formula & space group & case & theory & result & observed \\
\hline
AuCu4Sn3 & Pmm2 & - & GAM & near-Fermi-level density of states (DOS, window half-width ≈ 0.4 eV) 0.403 states/eV per atom & - \\
MoP2 & Cmc21 & Cd substituting for Mo, 1 in 12 & PBEsol & near-Fermi-level density of states (DOS, window half-width ≈ 0.4 eV) 0.241 states/eV per atom & - \\
Hf8C5N3 & R-3m & neutral C vacancy (site 2 of 3), 32-atom cell & LDA & near-Fermi-level density of states (DOS, window half-width ≈ 0.4 eV) 0.229 states/eV per atom & - \\
Hf$_3$S$_2$SeTe$_3$ & Cm, No. 8 & - & r²SCAN+D3(BJ) & near-Fermi-level density of states (DOS, window half-width ≈ 0.4 eV) 0.133 states/eV per atom & - \\
triiron tetraoxide & Amm2, No. 38 & - & r²SCAN+rVV10 & near-Fermi-level density of states (DOS, window half-width ≈ 0.4 eV) 0.294 states/eV per atom; highest spin magnetic moment among all atomic sites 3.800 μ_B & Fe3O4 (Fd-3m): ordered moment = 3.82 μB (single crystal, for Fe, 298 K, A (tetrahedral) site, 1.2% Ti, room temperature uncertain) \\
CoZrSi & Pnma, No. 62 & substitutional germanium on the silicon site, with 25% germanium & HSE06 & near-Fermi-level density of states (DOS, window half-width ≈ 0.4 eV) 0.455 states/eV per atom & - \\
HfAu8 & I4/mmm & - & vdW-DF2 & near-Fermi-level density of states (DOS, window half-width ≈ 0.4 eV) 0.484 states/eV per atom & - \\
W$_3$TaSe$_6$Te$_2$ & P$\bar{6}$m2, No. 187 & neutral tungsten monovacancy (next to 6 Se), 36-atom supercell & TM & near-Fermi-level density of states (DOS, window half-width ≈ 0.4 eV) 0.531 states/eV per atom & - \\
Ti5Al11 & Pmm2 & - & LDA & near-Fermi-level density of states (DOS, window half-width ≈ 0.4 eV) 0.707 states/eV per atom & - \\
CsVS3 & P-1 & - & PBEsol & near-Fermi-level density of states (DOS, window half-width ≈ 0.4 eV) 0.349 states/eV per atom; degree of spin polarisation around E$_F$ -10.45 %; highest spin magnetic moment among all atomic sites 0.397 μ_B & - \\
HfNiAl5 & P4/mmm & - & LDA & near-Fermi-level density of states (DOS, window half-width ≈ 0.4 eV) 0.393 states/eV per atom & - \\
TaPtSe3Te & Cm & - & r²SCAN+rVV10 & near-Fermi-level density of states (DOS, window half-width ≈ 0.4 eV) 0.461 states/eV per atom & - \\